{"formula": "FeNaCl₁₄", "sg": "P1", "xc": "r2SCAN+rVV10", "d_NN(Cl–Cl) [Å]": 2.01, "shortest Fe–Cl bond length [Å]": 2.14, "shortest Na–Cl bond length [Å]": 2.75}
{"formula": "SnV₆Sb", "sg": "Pm3̄", "xc": "DFT-r2SCAN", "d_NN(V–V) [Å]": 2.43, "shortest V–Sb bond length [Å]": 2.74, "shortest V–Sn bond length [Å]": 2.76}
{"formula": "RbNaAgH3", "sg": "P21/m", "xc": "DFT-r2SCAN", "shortest Ag–H bond length [Å]": 1.75, "shortest Na–H bond length [Å]": 2.34, "shortest Rb–H bond length [Å]": 2.85}
{"formula": "Ag₃PS₃", "sg": "R3c", "xc": "DFT-r2SCAN", "shortest P–S bond length [Å]": 2.15, "shortest Ag–S bond length [Å]": 2.44}
{"formula": "Rh₃SrBAs", "sg": "Cmcm", "xc": "DFT-r2SCAN", "shortest Rh–B bond length [Å]": 2.02, "shortest Rh–As bond length [Å]": 2.36, "shortest Sr–Rh bond length [Å]": 2.97}
{"formula": "CoTlS₄", "sg": "P1̄", "xc": "r2SCAN+rVV10", "d_NN(S–S) [Å]": 2.05, "shortest Co–S bond length [Å]": 2.21, "shortest Tl–S bond length [Å]": 3.01}
{"formula": "Mn3IrGe", "sg": "P213", "xc": "DFT-r2SCAN", "shortest Ir–Ge bond length [Å]": 2.49, "shortest Mn–Ge bond length [Å]": 2.66}
{"formula": "Os₂Th₄Br₃", "sg": "P3̄m1", "xc": "r2SCAN+rVV10", "shortest Th–Os bond length [Å]": 2.78, "shortest Th–Br bond length [Å]": 3.15}